DFT results

r2SCAN with a full core hole predicts that an O atom (neighbours In at 2.09 Å (which has 6 O), In at 2.11 Å (6 O), In at 2.24 Å (5 O), In at 2.26 Å (6 O); 3.19 Å from the defect) at an O vacancy (charge +2; the missing O was bonded to 1 In and 2 Ga; nearest metals Ga at 1.9 Å, In at 2.5 Å, Ga at 2.7 Å, In at 3.4 Å and Ga at 3.5 Å) in amorphous In-Ga oxide (In:Ga = 1:1) (remark: such values missed their lab check; a learned potential made the glass; includes a lasting rearrangement of the glass) has a shift of the onset of the O K-edge absorption (relative to the same atom without the defect) of 0.17 eV and a shift of the centroid of the O K-edge absorption (relative to the same atom without the defect) of 0.28 eV.
r2SCAN-D4//ωB97X-D3(BJ) gives the gas-phase dissociative electron attachment e⁻ + CHClBrI → CClBrI + H⁻ (remark: not checked against measurements) a thermochemical threshold energy at 0 K of 2.99 eV.
RPBE gives silicon dangling bond with two N neighbors and one O neighbor, near the interface between Si(001) and Si₄O₅N₂ (1.9 Å into the amorphous Si4O5N2 from interface 1, total charge 0, reaction: Si-H + NH3 → Si-NH2 + H2) (remark: one path at one site in one model; a route with other bond changes is lower; an end point may not be fully relaxed; more than one step, with one saddle converged; the path dips below its start; not checked against measurements) a forward barrier of 2.35 eV.
r2SCAN+rVV10 predicts that HCl/β-Ga₂O₃(010) (reconstructed, initially bare, HCl coverage 10.2 nm⁻²) (A = 1.37 nm² per surface cell) (remark: a rebuilt layer, which a real surface needn't reach) has a mean Bader charge before the modification (surface O bonded to 1 H of the added atoms) of -1.29 e, a mean Bader charge after the modification (surface O bonded to 1 H of the added atoms) of -1.29 e, a mean length of the intact back bonds to Ga before the modification (surface O bonded to 1 H of the added atoms) of 1.900 Å and a mean length of the intact back bonds to Ga after the modification (surface O bonded to 1 H of the added atoms) of 1.904 Å.
r2SCAN predicts that an O atom (bonded to 2 Ga and 2 Zn at 1.83 to 2.38 Å) in amorphous Ga-Zn mixed oxide with a molar Ga-to-Zn ratio of 1:1 (quenched sample no. 2, free of defects) (remark: such values missed their lab check; a learned potential made the glass) has a quadrupole coupling C_Q of ¹⁷O of 3.62 MHz and a field-gradient asymmetry η of 0.60.
r2SCAN+rVV10 gives butylphosphonic acid adsorbed on native oxide of molybdenum, modeled as amorphous MoO₃ with 4.1 OH per nm² (slab cell with a surface area of 1.46 nm²) (remark: not checked against measurements; one patch of a glass that a learned potential made) a molecular adsorption energy (negative if bound) of -1.81 eV.
PBEsol on r2SCAN geometries predicts that Al substituting for Si at the (110) antiphase boundary in SiC [F4̄3m, No. 216] (after a lateral shift from the ideal structure, charge state -1) (remark: not checked against measurements; the reference site may not be converged) has a segregation energy (on the site nearest the fault plane, negative if bound) of 0.518 eV and a segregation energy (on the lowest site near the fault, negative if bound) of -0.049 eV.
DLPNO-CCSD(T)/CBS//B3LYP-D4 plus ωB97M-V/SMD solvation predicts that aqueous acid attack by H₃O⁺ on cluster-modeled low-k organosilicate (Si(CH₃)₃-OSiH₃) with hydrolytic Si-O bond rupture (1 M etchant, +3 explicit H2O, direct reaction, no adduct formed) (remark: this method missed its lab check; probably too high, as the hydronium must stay beside the bond) has a Gibbs energy of the reactant complex relative to the separated reactants (25 °C) of 40.3 kJ/mol, a Gibbs energy of the transition state relative to the separated reactants (Si-O forms, Si-O breaks and 2 H transfers, 25 °C) of 99.5 kJ/mol and a Gibbs energy of the product complex relative to the separated reactants (25 °C) of 53.3 kJ/mol.
ωB97M-V/SMD//B3LYP-D4 with 12 explicit outer waters gives the substitution of NH₃ for H₂O in aqueous [Fe(NH₃)₃(H₂O)₃]²⁺ to form [Fe(NH₃)₄(H₂O)₂]²⁺ (remark: this method missed its lab check; the method's mean absolute error on like measurements is 1.8 log units; a species may have a lower form) a log10 of the binding constant at 25 °C of 2.0 and a standard Gibbs energy of reaction at 25 °C of -11.5 kJ/mol.
HSE06-D3(BJ)//r2SCAN+rVV10 predicts that the reaction O-H* + Ru(EtCp)2 → O-Ru(EtCp)* + EtCpH (Ru(EtCp)2 = bis(ethylcyclopentadienyl)ruthenium) on amorphous TiO₂ with 4.1 OH/nm² (slab cell with a surface area of 1.46 nm²) (remark: r2SCAN+rVV10 missed its lab check on barriers; one patch of a glass that a learned potential made) has an activation barrier (from the adsorbed state) of 1.82 eV and a transition-state energy (relative to the separated reactants) of 0.34 eV.
r2SCAN+rVV10 predicts that the reconstructed fluorinated monoclinic ZrO₂(1̄11) surface bearing F, after adsorption of 3.0 HF/nm² (A = 1.33 nm² per surface cell) (remark: a rebuilt layer, which a real surface needn't reach; from a provisional projection) has a mean H-F ICOHP (added H bonded to 1 F) of -7.64 eV and a mean H-F bond order ICOBI (added H bonded to 1 F) of 0.52.
BEEF-vdW on rev-vdW-DF2 geometries gives an ordered monolayer of the alkene C13H26 (Si-H* + R-CH=CH2 → Si-CH2CH2R*, R = undecyl) on Si(111):H (1 H per topmost Si) (areal density 3.13 nm⁻², 2-molecule supercell) (remark: not checked against measurements) a reaction energy per molecule (from the uncoated surface and the gas, negative if favourable) of -1.84 eV.